Calculated properties

* Mn2CoSn3 (space group Cmmm): WC (remark: doubtful: the result may owe much to the strain of another method's geometry) net magnetization 0.95 μ_B/atom
* AlInCu2Se4 (space group I-4, no. 82), biaxial ε_∥ = -0.75%, (001) plane: r2SCAN calculated band gap 0.71 eV
* ScGaN2 (space group R3m): PET-OMat-S (machine-learned potential) volume 13.2 Å3/atom
* Y2Sc3N5 (space group I4/mmm, no. 139): PET-OMAD-S (machine-learned potential) formation energy from the elements -1.94 eV per atom
* Cs3FrAt4 (space group Im-3m, no. 229): r2SCAN+D3(BJ)-ATM electron effective mass 0.23 m₀
* ZnRb3F6 (space group P-1, no. 2): PET-MAD-S 1.6 (machine-learned potential) Voigt–Reuss–Hill shear modulus 13.41 GPa, Hill Young's modulus E_H 35.97 GPa, Voigt-Reuss-Hill Poisson ratio ν_VRH 0.342, longitudinal wave velocity of the polycrystalline aggregate 3.734 km s⁻¹, polycrystalline transverse sound velocity 1.831 km s⁻¹, Debye temperature from elastic constants 233.2 K
* GaHg2AgS4 (space group I-42m, no. 121), (001) plane strained biaxially by +2%, remaining dimensions unchanged: PBEsol (remark: without LO-TO splitting) highest-frequency Γ mode without LO–TO splitting 309 1/cm
* L12 CrPt3 (space group Pm-3m), -1.5% biaxial strain in the (001) plane: HSE06 calculated band gap 0.00 eV
* HgMg3O4 (space group Imm2, no. 44): r2SCAN hole effective mass (harmonic mean over directions) 2.013 m₀
* PdCoY2C (space group P4/mmm, no. 123): HSE06 calculated band gap 0.00 eV
* InGa3AsSb3 (space group P3m1): HSE06 (remark: without LO-TO splitting) highest-frequency Γ mode without LO–TO splitting 249 1/cm
* WZr2Si2 (space group P4/mbm, no. 127): r2SCAN volume 17.0 Å3/atom
* Li2TlSbBr6 (space group R-3): GAM volume 35.5 Å3/atom
* InSc2Zn (space group Cmcm, no. 63): r2SCAN formation energy from the elements -0.47 eV per atom
* Al2CuPt3 (space group P3m1, no. 156): HSE06 (remark: without LO-TO splitting) highest-frequency Γ mode without LO–TO splitting 399 1/cm
* YInO3 (space group Pnma), -1.6% biaxial strain in the (010) plane: PBEsol static dielectric constant 22.3; vs measured: unstrained YInO3 (hexagonal, P63cm): static permittivity 10 (298 K, impedance analysis)
* Nb5V (space group Cmmm, no. 65), at p = 7.5 GPa: r2SCAN (remark: without LO-TO splitting) highest-frequency Γ mode without LO–TO splitting 243 1/cm
* TaGaO4 (space group Pnc2, no. 30): MACE-MPA-0 (machine-learned potential) largest normal-mode wavenumber at the simulation cell's Brillouin-zone center 827.7 1/cm
* Sn2CuAu2Ni (space group Immm, no. 71), +0.75% strain applied along the [001] axis: PET-OMat-S (machine-learned potential) lowest ω_opt(Γ) (< 0 if imaginary) 50.18 1/cm
* CdBa2As2 (space group Cmc2_1, no. 36): r2SCAN largest normal-mode wavenumber at the simulation cell's Brillouin-zone center 161.8 1/cm
* Cu3AsSe4 (space group P-43m), at 1 GPa: vdW-DF3-opt2 mean density of states in a window of roughly ±0.2 eV centred on E_F 0.434 states/eV per atom
* Au6ZnCu2 (space group P-1): PBEsol compression modulus 164 GPa
* PdPtSi4 (space group P4/mmm, no. 123), at p = 5 GPa: r2SCAN lowest ω_opt(Γ) (< 0 if imaginary) 87.55 1/cm
* In4TeSeS2 (space group R3m, no. 160): HSE06+D3(BJ) calculated direct band gap 0.937 eV, hole effective mass (harmonic mean over directions) 0.378 m₀, Voigt–Reuss–Hill shear modulus 18.05 GPa, Hill Young's modulus E_H 45.93 GPa, C11 76.11 GPa, C12 25.39 GPa